DFT results

Formula & Space group & Case & Method & Remark & Result \\
\hline
interstitial H near the interface of Al2O3 on As-terminated In0.5Ga0.5As(001) & - & in In$_{0.5}$Ga$_{0.5}$As, 1.6 Å from interface 2 (lower As-terminated In$_{0.5}$Ga$_{0.5}$As(001) face/Al$_2$O$_3$), bonded to 1 As for q = +1 and 1 As for q = -1 & HSE & one site in one model & net spin magnetic moment in charge state 0 1 μ_B; d(H–As), shortest bond of the H atom, q = 0 1.512 angstrom; q$_{IAO}$(H), charge state 0 0.01 e; largest local magnetic moment by Hirshfeld analysis, on Al, charge state 0 0.19 μ_B \\
bare molybdenum(110) & - & full inhibitor layer of (dimethylamino)dimethyl(octyl)silane (bound by SiMe2(nOct)(NMe2) → SiC12H28N* + ½ H2), 2.6 molecules per nm² in a 1.54 nm² surface cell & r2SCAN+rVV10 & - & ⟨d(C–Mo)⟩ for bonds to the surface 2.40 angstrom; ⟨d(Si–Mo)⟩ for bonds to the surface 3.15 angstrom; ⟨d(N–Mo)⟩ for bonds to the surface 2.42 angstrom; mean fragment charge (Bader) for the largest adsorbed piece of a molecule -0.71 e; change in the cell's dipole moment from the uninhibited surface (positive if its positive end points outward) 1.86 e Å \\
HfSiO$_4$ layer on the (001) surface of silicon & - & O atom (bonded to 2 Si at 1.64 to 1.65 Å with an angle of 141°; 4.1 Å from the defect's centre; 0.1 Å into the Si from the interface) at a Si dangling bond (backed by three Si) (charge 0; spin moment 1 μB; 0.7 Å into the Si from the interface) in a stack & HSE06 ΔSCF & atoms' shifts narrowly missed their lab check; one small model of the interface; the mean of any spin-split line; includes this model's interface dipole & O 1s binding energy shift relative to the average inside the defect-free amorphous HfSiO$_4$ -0.44 eV \\
first intermediate in the aqueous cleavage of the Si-O bond of Si(OH)2F-OSi(OH)3 (a cluster model of SiO2) by H3PO4 with H3O⁺ & - & 3 further explicit waters, etchant at 1 mol/L, its parts already together, associative path; at this point: adduct & ωB97M-V/SMD//B3LYP-D4 & - & Si-O WBO (bond to leaving group) 0.66; intrinsic atomic orbital (IAO) charge on the Si center 1.94 e; IAO charge on the leaving O -1.02 e \\
H-covered AlN(000-1) & - & reaction Ga(C2H5)3(g) + H* → Ga(C2H5)2* + C2H6(g) (exchange with a surface group; the molecule's C atom bonds to the surface group's H atom, and the rest of the molecule stays on the surface) at a surface N atom, H on three top atoms in four, 1.00 nm² cell & transition-state theory on ωB97M-V//r2SCAN+rVV10 & not checked against measurements & log10 of the surface reaction rate constant in s⁻¹, starting from the adsorbed state, at 1100 °C 8.3; log10 of the surface reaction rate constant in s⁻¹, starting from the adsorbed state, at 1350 °C 9.1; log10 of the surface reaction rate constant in s⁻¹, starting from the adsorbed state, at 1600 °C 9.7 \\
germanium & - & substitutional nitrogen dopant, lowest-energy structure taken separately for each charge & r²SCAN & - & trace of the relaxation volume tensor for q = -1, E$_F$ at the VBM -18.6 Å³; charge-state -1 relaxation volume, Fermi level pinned to the conduction band edge -26.0 Å³; rate of change of the formation energy with equibiaxial tensile strain in (001), charge -1, Fermi level at the top of the valence band 108 meV/%; strain derivative of the defect formation energy for uniaxial stress along [110] (tensile strain positive), charge state -1, E$_F$ at the VBM, minimum over defect orientations -10 meV/%; upper limit over orientations of the formation energy vs. tensile strain slope, uniaxial stress along [110], charge -1, Fermi energy at the valence band edge 116 meV/% \\
3C-silicon carbide & F$\bar{4}$3m & fluorine dopant on a carbon site, relaxed off-site F configuration, +1 charge state & r²SCAN & its structure depends on the supercell's size & interatomic distance from F to each of its 2 nearest Si among the neighbours of F and of its original site 1.79 angstrom; F–Si stretching force constant for the 2 nearest Si atoms among the neighbors of F and of its initial site 2.8 eV/Å²; F–Si distance (3rd to 4th nearest Si among the neighbors of F and of its initial site) 2.57 angstrom; stretching constant k(F–Si) for the 3rd–4th nearest Si among atoms neighboring F or its starting site 2.3 eV/Å² \\
polar Pca2₁ phase of ZrO$_2$ doped with N on 3.12% of anion sites and compensated by vacancies on 1.56% of O sites & - & (111) thin film biaxially strained by 0%, Zr$_{32}$O$_{61}$N$_2$ simulation cell & r2SCAN+rVV10 & - & effective coordination number of zirconium 6.7; mean bond length around Zr 2.147 angstrom; effective coordination number of oxygen 3.4; mean bond length around O 2.146 angstrom; effective coordination number of nitrogen 3.8; mean bond length around N 2.138 angstrom \\